Compound; Symmetry; Case; Theory; Remark; Result
corundum (aluminum oxide); -; native O interstitial (Oᵢ), charge -1, spin 1/2, about C2 symmetry, nucleus: Al with 6 O at 1.86 to 1.99 Å, 2.78 Å from the atom with the most spin, mean of 2 alike; HSE06; "this charge is never the stable one; the sign means little, as η is near 1"; "quadrupole coupling constant CQ(²⁷Al) -1.23 MHz; η_EFG 0.91"
wurtzite AlN; P63mc; P on Al's site, charge -3, spin 1/2, about C1 symmetry, nucleus: Al with 4 N at 1.85 to 1.90 Å, 5.64 Å from the atom with the most spin; DD-PBE0 on HSE06 geometries; this charge is never the stable one; "quadrupole coupling constant CQ(²⁷Al) 3.27 MHz; local spin population from Voronoi analysis 0.003 electrons"